Calculated properties

| formula | symmetry | system | theory | remark | energy of formation [eV] |
|---|---|---|---|---|---|
| LaYAl₂O₆ | R32, no. 155 | Y_{La}⁰, 40-atom host supercell, chemical potentials taken from the elemental phases | GGA-PBEsol | - | -0.01 |
| stannite Cu₂HgSiTe₄ | I4̄2m, no. 121 | V_{Hg}⁰, 32-atom host supercell, chemical potentials taken from the elemental phases | GGA-PBE | - | 0.84 |
| ordered Ge₀.₂₅Si₀.₇₅O₂ | Cmmm, no. 65 | Liᵢ⁰, 24-atom host supercell, chemical potentials taken from the elemental phases | PW91 | doubtful: it includes the strain energy of another functional's geometry | 2.86 |
| ZB InP | - | V_{P}⁰, 32-atom supercell, In-rich conditions | PET-OMat-S (machine-learned potential) | - | 1.70 |
| L12 Fe₃Ge | - | Nᵢ⁰, 32-atom supercell, Fe-rich conditions | PET-OMat-S (machine-learned potential) | - | 0.19 |
| Ge2SiN4 | Pm | neutral Si-on-Ge antisite (site 2 of 4), 28-atom cell, from the pure elements | r2SCAN+D3(BJ) | doubtful: it includes the strain energy of another functional's geometry | -2.92 |
| ordered Sn₀.₂Ge₀.₁Si₀.₇ | Imm2, no. 44 | V_{Si}⁰ (site 4 of 7), 30-atom host supercell, chemical potentials taken from the elemental phases | GGA-PBEsol | - | 1.68 |
| ordered Hf₀.₅Zr₀.₅SiO₄ | I4̄m2, no. 119 | Zr_{Si}⁰ (site 1 of 2), 36-atom host supercell, chemical potentials taken from the elemental phases | r²SCAN | doubtful: it includes the strain energy of another functional's geometry | 1.75 |
| HfSSe | - | V_{Hf}⁰ (next to 4 S and 2 Se) in a sheet, 36-atom host supercell, chemical potentials taken from the elemental phases | AM05 | doubtful: it includes the strain energy of another functional's geometry | 8.24 |
| ordered InGa₀.₅Al₀.₅O₃ | Cm, no. 8 | V_{O}⁰ (site 1 of 6), 30-atom host supercell, chemical potentials taken from the elemental phases | GGA-PBEsol | - | 4.25 |
| B20 CoSi | P213 | neutral Si vacancy, 32-atom cell, Co-rich | GGA-PBEsol | - | 1.57 |
| Ba₂ScTaO₆ | P4/mmm, no. 123 | V_{O}⁰ (next to 2 Sc), 30-atom host supercell, chemical potentials taken from the elemental phases | GGA-PBEsol | doubtful: it includes the strain energy of another functional's geometry | 5.52 |
| ordered Mg₀.₈Zn₀.₂O | R3̄m, no. 166 | V_{Zn}⁰, 40-atom host supercell, chemical potentials taken from the elemental phases | PBEsol+D3(BJ) | doubtful: it includes the strain energy of another functional's geometry | 6.48 |
| ordered MoS₀.₅SeTe₀.₅ | P3m1, no. 156 | Mo_{Se}⁰ (site 1 of 2), 24-atom host supercell, chemical potentials taken from the elemental phases | DFT-LDA | doubtful: it includes the strain energy of another functional's geometry | 4.85 |
| GaAl4Sb5 | Imm2 | neutral Sb-on-Al antisite (site 1 of 2), 30-atom cell, from the pure elements | GGA-PBEsol | - | 1.69 |
| WAs2 | C2/m | neutral As vacancy (6-fold site), 36-atom cell, As-rich | AM05 | doubtful: it includes the strain energy of another functional's geometry | 1.79 |
| Hf₂TiNbN₄ | Pmmm, no. 47 | Ti_{Nb}⁰, 32-atom host supercell, chemical potentials taken from the elemental phases | GGA-PBEsol | - | -1.31 |
| MgZn₅O₆ | P3m1, no. 156 | Mg_{Zn}⁰ (site 5 of 5), 36-atom host supercell, chemical potentials taken from the elemental phases | SevenNet-0+D3(BJ) (machine-learned potential) | - | -2.52 |
| IrCo3Si4 | R3 | neutral Ir vacancy, 32-atom cell, from the pure elements | MACE-MPA-0+D3(BJ) (machine-learned potential) | - | 2.01 |
| ordered KBr₀.₅Cl₀.₅ | P4/mmm, no. 123 | V_{Cl}⁰, 32-atom host supercell, chemical potentials taken from the elemental phases | r²SCAN | - | 4.84 |
| ordered MoS₁.₅Se₀.₅ | P3m1, no. 156 | Mo_{S}⁰ (site 3 of 3), 24-atom host supercell, chemical potentials taken from the elemental phases | MACE-MPA-0 (machine-learned potential) | doubtful: it includes the strain energy of another functional's geometry | 4.15 |
| LaAgOS | P4/nmm, no. 129 | Ag_{S}⁰, 32-atom host supercell, chemical potentials taken from the elemental phases | SevenNet-l3i5 (machine-learned potential) | - | 2.75 |
| Ga₅Al₂Sb₇ | Imm2, no. 44 | V_{Al}⁰, 28-atom host supercell, chemical potentials taken from the elemental phases | optB88-vdW | doubtful: it includes the strain energy of another functional's geometry | 1.92 |
| ordered SrIn₀.₅Al₃.₅ | C2, no. 5 | V_{Sr}⁰, 30-atom host supercell, chemical potentials taken from the elemental phases | GGA-PBEsol | doubtful | 2.90 |
| ScGa₃Al₂N₆ | Cm, no. 8 | V_{N}⁰ (site 1 of 6), 36-atom host supercell, chemical potentials taken from the elemental phases | r2SCAN+rVV10 | doubtful: it includes the strain energy of another functional's geometry | 5.22 |
| A15 Cr₃Ge | - | V_{Cr}⁰, 32-atom supercell, Cr-rich conditions | GGA-PBEsol | - | 1.94 |
| CuAu-type CuInSe₂ | - | Heᵢ⁰, 32-atom host supercell, chemical potentials taken from the elemental phases | GGA-PBEsol | - | 0.64 |
| stishovite (SiO2) | P42/mnm | neutral O vacancy, 24-atom cell, Si-rich | r²SCAN | - | 2.60 |
| ZrSiC₂ | P3m1, no. 156 | Si_{Zr}⁰ (site 3 of 3), 36-atom host supercell, chemical potentials taken from the elemental phases | GGA-PBEsol | - | 0.02 |
| face-centered cubic Pt | - | Hᵢ⁰, 27-atom host supercell, chemical potentials taken from the elemental phases | vdW-DF-cx | doubtful: it includes the strain energy of another functional's geometry | 0.56 |
| Hf₂S | P6₃/mmc, no. 194 | V_{S}⁰, 24-atom supercell, S-rich conditions | PET-OMat-S (machine-learned potential) | - | 4.18 |
| ordered Ga₀.₄Al₀.₆As₀.₂Sb₀.₈ | Cm, no. 8 | As_{Al}⁰ (site 2 of 3), 30-atom host supercell, chemical potentials taken from the elemental phases | GGA-PBE | doubtful: it includes the strain energy of another functional's geometry | 1.54 |